amorphous InGaZnO4, In atom (with a share of the trapped electrons; neighbours O at 2.10, 2.13 and 2.14 Å; nearest metal In at 2.79 Å; 2.74 Å from the defect) at interstitial H (charge -1; as a hydroxyl; nearest metals Zn at 2.4 Å, Ga at 2.5 Å, Ga at 2.5 Å, In at 2.7 Å and Zn at 3.2 Å) by HSE06 on r2SCAN geometries (remark: such values missed their lab check, which had only other elements; a learned potential made the glass; metals trap two of the electrons, and in HSE06 such forms are almost never as stable as charge +1; includes a lasting rearrangement of the glass; the sign means little, as η is near 1) → ¹¹⁵In NQCC (C_Q) -229 MHz, asymmetry ηQ of the quadrupole coupling tensor 0.86